compound; space group; experiment; method; theoretical band gap [eV]
Ba8Bi5Br; I-4, no. 82; -; r2SCAN+rVV10; 1.03
calcium nitride bromide; R-3m, no. 166; -; GW (G0W0 from r2SCAN); 4.12
C12H8AgN3O3S; P-1, no. 2; -; r2SCAN+rVV10; 2.13
CaCuAgGe2; I-4m2; -; r2SCAN; 0.00
K6Na3AlSb4; P6_3/mmc, no. 194; -; HSE06; 1.42
CaLaMn2O6; Pmn2_1, no. 31; -; r2SCAN+U; 0.00
Tl2GeSe3; P-1; band gap = 1.7 eV (triclinic); HSE06; 1.60
CsRb5Br6; C2/m, no. 12; -; HSE06; 5.52
Li2IrO4; C2/m, no. 12; -; HSE06; 1.07
Ca2CuF6; P4_2/mnm, no. 136; -; r2SCAN; 1.11
Mg2AlSi; P2_1/m, no. 11; -; HSE06; 0.00
sodium pentafluorotellurate(IV); Pnma, no. 62; -; HSE06; 6.91